DFT results

When cubic ScNiRhIn (#216) is calculated with r²SCAN, the density is 8.41 g/cm³, the energy above competing phases is 57 meV/atom, the cohesive energy is 4.76 eV/atom and the states at Fermi level is 0.75 per eV per atom.
When monoclinic CaPb₂WO₆ (#14) is calculated with r²SCAN+rVV10, the density is 8.74 g/cm³ and the cohesive energy is 5.61 eV/atom.
We ran r²SCAN on tetragonal Ir₂AgAs₂Cl (#139) and found that its density is 8.77 g/cm³, its energy above competing phases is 94 meV/atom, its cohesive energy is 4.42 eV/atom and its states at Fermi level is 0.15 per eV per atom.
We ran r²SCAN on trigonal Zr₂TiC₃ (#164) and found that its density is 6.09 g/cm³, its energy above competing phases is 56 meV/atom, its cohesive energy is 7.42 eV/atom and its states at Fermi level is 0.13 per eV per atom.
We ran HSE on triclinic La₁₁AuNb₄O₂₈ (#1) and found that its density is 6.46 g/cm³.
When monoclinic BiGaS₃ (#6) is calculated with r²SCAN+rVV10, the density is 5.25 g/cm³, the energy above competing phases is 16 meV/atom and the cohesive energy is 3.58 eV/atom.
We ran r²SCAN+rVV10 on TiCuH (P4/nmm) and found that its density is 6.16 g/cm³, its energy above competing phases is 41 meV/atom, its cohesive energy is 4.10 eV/atom and its states at Fermi level is 0.40 per eV per atom.
We ran r²SCAN on orthorhombic TaNi₂Pt (#31) and found that its density is 15.45 g/cm³, its energy above competing phases is -17 meV/atom, its cohesive energy is 6.27 eV/atom and its states at Fermi level is 0.44 per eV per atom.
When TlErZnS3 (R-3m) is calculated with r²SCAN+rVV10, the density is 6.34 g/cm³ and the energy above competing phases is 39 meV/atom.
We ran r²SCAN on BaMgH3Cl (Pnma) and found that its density is 3.29 g/cm³ and its cohesive energy is 3.03 eV/atom.
When rhombohedral La₂BiN (#166) is calculated with r²SCAN+rVV10, the density is 8.24 g/cm³, the energy above competing phases is 305 meV/atom, the cohesive energy is 5.17 eV/atom and the states at Fermi level is 0.69 per eV per atom.
We ran r²SCAN on triclinic Tm₂Be₂O₅ (#2) and found that its density is 6.73 g/cm³ and its energy above competing phases is 105 meV/atom.
We ran r²SCAN+rVV10 on fergusonite LaNbO₄ and found that its density is 5.94 g/cm³, its energy above competing phases is -84 meV/atom and its cohesive energy is 7.20 eV/atom. As measured, LaNbO4 (C2/c) has a density of 5.906 g/cm³ (monoclinic, powder, X-ray density, XRD unit cell).
We ran r²SCAN+rVV10 on antifluorite Rb₂Se and found that its density is 3.27 g/cm³, its energy above competing phases is -161 meV/atom and its cohesive energy is 2.72 eV/atom. In experiments on Rb2Se (Fm-3m), the density is 3.22 g/cm³ (cubic, 298 K) and the cohesive energy is 2.78 eV per atom (heats of formation).
We ran r²SCANh on monoclinic BaCa₇Ta₁₆O₄₈ (#8) (nonmagnetic calculation) and found that its density is 7.21 g/cm³.
We ran r²SCAN on ZrAuGa (P-6m2) and found that its density is 10.70 g/cm³, its energy above competing phases is -37 meV/atom, its cohesive energy is 4.65 eV/atom and its states at Fermi level is 0.30 per eV per atom.